Simulation summary

Within DFT (PBEsol), Ba1 Cd2 Cs2 Se4 [C2/m] is found to have a volume of 34.1 Å³ per atom. Ag1 Cu9 [Cmmm] was studied in DFT (r2SCAN), where its volume equals 12.1 Å³ per atom.